Computed values

* 4H-silicon carbide, V_Si–Mg_Si pair, 4H polytype, charge +1, spin 3/2, on the quasi-cubic site of Si and the quasi-cubic site of Si, about C1 symmetry, nucleus: Si with 4 C at 1.85 to 1.90 Å, 1.85 Å from the atom with the most spin: r2SCAN on HSE06 geometries (remark: a state with opposed spins is lower; the ground state is unsure) atomic spin population (Voronoi partitioning) 0.009 electrons
* diamond cubic Si (space group Fd-3m), Mn on Si's site, charge 0, spin 3/2, about C3v symmetry, nucleus: Mn with 4 Si at 2.42 to 2.48 Å, part of the defect and with the most spin: r2SCAN on HSE06 geometries (remark: may be spin-contaminated) atomic spin population (Voronoi partitioning) 3.866 electrons
* β-silicon nitride, O_i–Al_Si pair, charge 0, spin 1/2, about C1 symmetry, nucleus: Si with 4 N at 1.72 to 1.74 Å, 3.07 Å from the atom with the most spin: r2SCAN on HSE06 geometries atomic spin population (Voronoi partitioning) 0.000 electrons
* baddeleyite-type hafnium oxide, point defect Li_Hf, charge -2, spin 1/2, about C1 symmetry, nucleus: Hf with 7 O at 2.03 to 2.22 Å, 2.14 Å from the atom with the most spin: HSE (remark: this charge is never the stable one) atomic spin population (Voronoi partitioning) -0.012 electrons, local s-channel spin population (PAW-sphere projection) -0.001 electrons, p-orbital spin population in the atom's PAW sphere -0.001 electrons, d-orbital spin population in the atom's PAW sphere -0.013 electrons
* alpha-quartz SiO2 (space group P3221), As on Si's site next to interstitial F, charge -1, spin 1/2, about C1 symmetry, nucleus: F with 1 As at 1.84 Å, part of the defect, 1.84 Å from the atom with the most spin: HSE (remark: this charge is never the stable one) atomic spin population (Voronoi partitioning) 0.085 electrons, local s-channel spin population (PAW-sphere projection) 0.003 electrons, p-orbital spin population in the atom's PAW sphere 0.071 electrons
* quartz-type germanium dioxide, point defect B_Ge, charge +1, spin 1, about C1 symmetry, nucleus: O with 1 B at 1.56 Å and 1 Ge at 1.90 Å, with the most spin: r2SCAN on HSE06 geometries (remark: a lower, rearranged state exists) atomic spin population (Voronoi partitioning) 0.781 electrons
* zinc-blende SiGe, point defect Fe_i, an ordered alloy, charge +1, spin 3/2, about C3v symmetry, nucleus: Ge with 4 Si at 2.40 to 2.47 Å and 1 Fe at 2.78 Å, 2.78 Å from the atom with the most spin, mean of 3 alike: DD-PBE0 on HSE06 geometries atomic spin population (Voronoi partitioning) 0.021 electrons